Computed values

Formula; Case; Functional; Remark; Passivation reaction energy (negative if exothermic) exchanging atoms with α-rhombohedral B and Ge (Fermi level at mid-gap of Ge) [eV]
Ge dangling bond (backed by two O and one Ge) with B in place of the Ge near the interface of GeO2 on Ge(001) (model 2); 1.2 Å into the amorphous GeO2 from interface 1; hybrid DFT (HSE06); "one site in one model; not checked against measurements"; -2.12